Simulation summary

1. gas-phase reaction In(iPr)Cl2 → InCl2 + iPr: ωB97M(2)//PBE0-D3(BJ) (remark: not checked against measurements) reaction enthalpy for bond cleavage at 298 K 235.0 kJ/mol
2. gas-phase reaction Ru(PF3)5 → Ru(PF3)4 + PF3: ωB97M-V//PBE0-D3(BJ) (remark: this method missed its lab check) reaction enthalpy for bond cleavage at 298 K 179.2 kJ/mol, ΔG_rxn at 298 K and 1 bar 122 kJ/mol, ΔG_rxn at 500 K and 1 bar 81 kJ/mol, ΔG_rxn at 700 K and 1 bar 41 kJ/mol
3. gas-phase reaction IrCl(CO)2 → Ir(CO)2 + Cl: r²SCAN-D4//PBE0-D3(BJ) (remark: not checked against measurements; spin-orbit coupling is treated only roughly) reaction enthalpy for bond cleavage at 298 K 403.1 kJ/mol
4. gas-phase reaction ZrF(OMe)3 → ZrF(OMe)2 + OMe: ωB97M-V//PBE0-D3(BJ) (remark: not checked against measurements) reaction enthalpy for bond cleavage at 298 K 472.2 kJ/mol, ΔG_rxn at 298 K and 1 bar 415 kJ/mol, ΔG_rxn at 500 K and 1 bar 373 kJ/mol, ΔG_rxn at 700 K and 1 bar 332 kJ/mol
5. gas-phase reaction P(SiH3)3 → P(SiH3)2 + SiH3: CCSD(T)//PBE0-D3(BJ) reaction enthalpy for bond cleavage at 298 K 306.5 kJ/mol
6. the gas-phase reaction WOCl4(NCMe) → WOCl4 + MeCN, NCMe: acetonitrile: ωB97M(2)//PBE0-D3(BJ) (remark: this method missed its lab check) reaction enthalpy for bond cleavage at 298 K 67.6 kJ/mol
7. the gas-phase reaction Ag(mmp) → Ag + mmp, mmp: 1-methoxy-2-methyl-2-propoxo: ωB97M(2)//PBE0-D3(BJ) (remark: not checked against measurements) reaction enthalpy for bond cleavage at 298 K 214.8 kJ/mol
8. gas-phase reaction Ta(vinyl)Cl4 → TaCl4 + vinyl: ωB97M-V//PBE0-D3(BJ) (remark: not checked against measurements) reaction enthalpy for bond cleavage at 298 K 252.2 kJ/mol, ΔG_rxn at 298 K and 1 bar 201 kJ/mol, ΔG_rxn at 500 K and 1 bar 166 kJ/mol, ΔG_rxn at 700 K and 1 bar 132 kJ/mol
9. gas-phase reaction Mo(vtms)(CO)5 → Mo(CO)5 + SiMe3(vinyl), vtms: vinyltrimethylsilane: ωB97M(2)//PBE0-D3(BJ) (remark: this method missed its lab check) reaction enthalpy for bond cleavage at 298 K 136.3 kJ/mol
10. gas-phase reaction BH2(NEt2) → BH2 + NEt2: PBE0-D3(BJ) (remark: not checked against measurements) reaction enthalpy for bond cleavage at 298 K 534.6 kJ/mol, molar reaction entropy Δ_rS_m at 298 K and 1 bar 177 J/(mol K)
11. gas-phase reaction GeF(OH)3 → Ge(OH)3 + F: CCSD(T)//PBE0-D3(BJ) reaction enthalpy for bond cleavage at 298 K 542.8 kJ/mol
12. gas-phase reaction IrI2 → IrI + I: ωB97M-V//PBE0-D3(BJ) (remark: not checked against measurements; spin-orbit coupling is treated only roughly) reaction enthalpy for bond cleavage at 298 K 259.1 kJ/mol, ΔG_rxn at 298 K and 1 bar 220 kJ/mol, ΔG_rxn at 500 K and 1 bar 192 kJ/mol, ΔG_rxn at 700 K and 1 bar 163 kJ/mol
13. gas-phase reaction Ti(C5Me5)Cl3 → Ti(C5Me5)Cl2 + Cl: PBE0-D3(BJ) reaction enthalpy for bond cleavage at 298 K 363.5 kJ/mol, molar reaction entropy Δ_rS_m at 298 K and 1 bar 149 J/(mol K)
14. the gas-phase reaction Ru(thd)2(CO)2 → Ru(thd)2(CO) + CO, thd: 2,2,6,6-tetramethyl-3,5-heptanedionato: ωB97M(2)//PBE0-D3(BJ) (remark: this method missed its lab check) reaction enthalpy for bond cleavage at 298 K 179.8 kJ/mol
15. gas-phase reaction BH3(PH3) → BH3 + PH3: CCSD(T)//PBE0-D3(BJ) reaction enthalpy for bond cleavage at 298 K 90.0 kJ/mol
16. gas-phase reaction YCp3(AsH3) → YCp3 + AsH3: PBE0-D3(BJ) (remark: not checked against measurements) reaction enthalpy for bond cleavage at 298 K 42.0 kJ/mol, molar reaction entropy Δ_rS_m at 298 K and 1 bar 145 J/(mol K)
17. gas-phase reaction Hf(NMe2)(OMe)3 → Hf(NMe2)(OMe)2 + OMe: PBE0-D3(BJ) (remark: not checked against measurements) reaction enthalpy for bond cleavage at 298 K 461.9 kJ/mol, molar reaction entropy Δ_rS_m at 298 K and 1 bar 160 J/(mol K)
18. gas-phase reaction GeH2(AsH3) → GeH2 + AsH3: ωB97M-V//PBE0-D3(BJ) (remark: not checked against measurements) reaction enthalpy for bond cleavage at 298 K 61.5 kJ/mol, ΔG_rxn at 298 K and 1 bar 23 kJ/mol, ΔG_rxn at 500 K and 1 bar -3 kJ/mol, ΔG_rxn at 700 K and 1 bar -27 kJ/mol
19. the gas-phase reaction Ir(MeCp)(C4H6) → Ir(C4H6) + MeCp, C4H6: butadiene: PBE0-D3(BJ) (remark: not checked against measurements) reaction enthalpy for bond cleavage at 298 K 515.0 kJ/mol, molar reaction entropy Δ_rS_m at 298 K and 1 bar 221 J/(mol K)
20. gas-phase reaction PCl4 → PCl3 + Cl: r²SCAN-D4//PBE0-D3(BJ) reaction enthalpy for bond cleavage at 298 K 120.9 kJ/mol
21. gas-phase reaction SiMe(NH2)3 → Si(NH2)3 + Me: ωB97M(2)//PBE0-D3(BJ) reaction enthalpy for bond cleavage at 298 K 400.8 kJ/mol
22. gas-phase reaction SiF4(PMe3) → SiF4 + PMe3: CCSD(T)//PBE0-D3(BJ) (remark: not checked against measurements) reaction enthalpy for bond cleavage at 298 K 5.0 kJ/mol
23. gas-phase reaction Te(OH) → Te + OH: ωB97M(2)//PBE0-D3(BJ) (remark: not checked against measurements; spin-orbit coupling is treated only roughly) reaction enthalpy for bond cleavage at 298 K 255.4 kJ/mol
24. the gas-phase reaction Ag(hfac)(py) → Ag(hfac) + pyridine, hfac: hexafluoroacetylacetonato, py: pyridine: CCSD(T)//PBE0-D3(BJ) (remark: not checked against measurements) reaction enthalpy for bond cleavage at 298 K 123.4 kJ/mol
25. the gas-phase reaction SnMe3Br → SnMe3 + Br: ωB97M(2)//PBE0-D3(BJ) reaction enthalpy for bond cleavage at 298 K 363.7 kJ/mol
26. gas-phase reaction TaCpCl4 → TaCpCl3 + Cl: r²SCAN-D4//PBE0-D3(BJ) reaction enthalpy for bond cleavage at 298 K 330.2 kJ/mol
27. the gas-phase reaction Sc(iPr)3 → Sc(iPr)2 + iPr: ωB97M-V//PBE0-D3(BJ) (remark: not checked against measurements) reaction enthalpy for bond cleavage at 298 K 270.8 kJ/mol, ΔG_rxn at 298 K and 1 bar 213 kJ/mol, ΔG_rxn at 500 K and 1 bar 172 kJ/mol, ΔG_rxn at 700 K and 1 bar 133 kJ/mol
28. gas-phase reaction AlMe2(CF3) → AlMe2 + CF3: r²SCAN-D4//PBE0-D3(BJ) (remark: not checked against measurements) reaction enthalpy for bond cleavage at 298 K 315.5 kJ/mol
29. gas-phase reaction AlMeCl2(CO) → AlMeCl2 + CO: CCSD(T)//PBE0-D3(BJ) reaction enthalpy for bond cleavage at 298 K 34.6 kJ/mol
30. gas-phase reaction La(EtCp)3 → La(EtCp)2 + EtCp: ωB97M-V//PBE0-D3(BJ) (remark: not checked against measurements) reaction enthalpy for bond cleavage at 298 K 435.4 kJ/mol, ΔG_rxn at 298 K and 1 bar 372 kJ/mol, ΔG_rxn at 500 K and 1 bar 326 kJ/mol, ΔG_rxn at 700 K and 1 bar 280 kJ/mol
31. gas-phase reaction IrCp(CO)(PF3) → IrCp(CO) + PF3: r²SCAN-D4//PBE0-D3(BJ) (remark: not checked against measurements; a ground state's spin is unsure) reaction enthalpy for bond cleavage at 298 K 287.7 kJ/mol
32. gas-phase reaction BH(NMe2)2 → BH(NMe2) + NMe2: ωB97M(2)//PBE0-D3(BJ) (remark: not checked against measurements) reaction enthalpy for bond cleavage at 298 K 474.5 kJ/mol